Calculated properties

According to LAK on r2SCAN geometries, an O atom (bonded to 2 Ga and 1 Zn; 2.48 Å from the defect) at an O vacancy (charge 0; the missing O was bonded to 1 In, 1 Ga and 2 Zn; nearest metals In at 1.5 Å, Ga at 1.8 Å, Zn at 2.2 Å, Zn at 2.7 Å and Ga at 3.5 Å) in a-InGaZnO4 obtained at a quenching rate of 3 K ps⁻¹ (remark: such values missed their lab check; a learned potential made the glass; includes a lasting rearrangement of the glass) has a quadrupole coupling C_Q of ¹⁷O of -3.69 MHz.